{"compound": "Tl₂MnZr₂Te₆", "space_group": "C2/m, monoclinic", "method": "hybrid DFT (HSE06)", "calculated E_gap [eV]": 0.64}
{"compound": "CaYCu₂Ge₂", "space_group": "P3̄m1, trigonal", "method": "DFT (r2SCAN)", "plasma frequency [eV]": 3.61, "√⟨v_F²⟩ [×10⁵ m/s]": 5.46, "product of electrical resistivity ρ and carrier mean free path λ [×10⁻¹⁶ Ω m²]": 22.6, "lowest Drude plasma frequency [eV]": 1.47, "maximum plasma frequency [eV]": 4.29, "ρ × λ (best axis) [×10⁻¹⁶ Ω m²]": 16.3}
{"compound": "Pd₉Ga₂Sb", "space_group": "P4/mmm, tetragonal", "method": "DFT (r2SCAN)", "nearest-neighbour Pd–Ga distance [Å]": 2.71, "nearest-neighbour spacing d(Pd–Pd) [Å]": 2.74, "nearest-neighbour Pd–Sb distance [Å]": 2.79}
{"compound": "Zr2Pt9Zn", "space_group": "P4/mmm", "method": "DFT (r2SCAN)", "interband imaginary permittivity ε″ at 3 eV": 23, "interband imaginary permittivity ε″ at 5 eV": 9.1}
{"compound": "Sr₂NiZn₂", "space_group": "C2/m, monoclinic", "method": "DFT (r2SCAN)", "interband imaginary permittivity ε″ at 0.5 eV": 84, "interband imaginary permittivity ε″ at 0.75 eV": 44, "interband imaginary permittivity ε″ at 1 eV": 26, "interband imaginary permittivity ε″ at 1.25 eV": 18, "interband imaginary permittivity ε″ at 1.5 eV": 17, "interband imaginary permittivity ε″ at 2 eV": 13}
{"compound": "CaZn₂Al₆", "space_group": "P4/mmm, tetragonal", "method": "DFT (r2SCAN)", "EFG Vzz (Ca) [×10²¹ V/m²]": 1.07, "(Vxx − Vyy)/Vzz at the Ca site": 0.00, "magnitude of the Ca quadrupole coupling constant [MHz]": 1.05, "Ca NQR frequency ν_NQR (highest line) [MHz]": 0.226, "EFG Vzz (Zn) [×10²¹ V/m²]": -3.72, "(Vxx − Vyy)/Vzz at the Zn site": 0.00}
{"compound": "Cs₃AsSe₄", "space_group": "Pnma, orthorhombic", "method": "hybrid DFT (HSE06)", "calculated direct band gap [eV]": 2.46, "calculated fundamental gap including spin–orbit effects [eV]": 2.43}
{"compound": "Ba₄Bi₃MnO₁₂", "space_group": "Im3̄m, cubic", "method": "DFT (r2SCAN)", "ΔEf [eV/atom]": -2.08}
{"compound": "TaPt2Cu2", "space_group": "C2/m", "method": "DFT (r2SCAN)", "mean atoms-in-molecules (AIM) charge on Ta [e]": 1.66, "mean atoms-in-molecules (AIM) charge on Pt [e]": -0.88, "mean atoms-in-molecules (AIM) charge on Cu [e]": 0.05}
{"compound": "TlMoF₄", "space_group": "C2/c, monoclinic", "method": "r²SCAN+U shifted to the HSE06 gap", "refractive index extrapolated to infinite wavelength": 1.78, "electronic part of the relative permittivity (εel)": 3.18, "refractive index at 589 nm": 1.82, "optical anisotropy Δn in the long-wavelength limit": 0.033, "optical anisotropy Δn (589 nm)": 0.044, "Vd": 28}
{"compound": "TiFe₄Ga₃", "space_group": "Pmmm, orthorhombic", "method": "DFT (r2SCAN)", "average volume per atom [Å³/atom]": 13.3}
{"compound": "HfCu₃Si₂", "space_group": "C2/m, monoclinic", "method": "DFT (r2SCAN)", "nearest-neighbour spacing d(Si–Si) [Å]": 2.24, "nearest-neighbour Cu–Si distance [Å]": 2.26, "nearest-neighbour Hf–Si distance [Å]": 2.76}